Computed values

formula & system & functional & remark & result \\
\hline
CHCHCHCHCH on the (111) surface of rhodium & - & RPBE//rev-vdW-DF2 & the same calculation in rev-vdW-DF2 missed its lab check & formation energy ΔE$_{f}$ with respect to gaseous CH$_{4}$ and H$_{2}$ 6.01 eV \\
self-trapped holes (a peroxide at charge +2) in amorphous In-Ga oxide (In:Ga = 1:1) & on atoms within a few Å of an O site at the top of the valence band, originally bonded to Ga at 1.82 Å, Ga at 1.88 Å, In at 2.26 Å, Fermi level at the conduction band minimum, against the perfect film & HISS & a learned potential made the glass; not checked against measurements, and a related check on crystals missed; a single hole may be bound too weakly; one site in one model & E$_{form}$, charge state +1 2.68 eV \\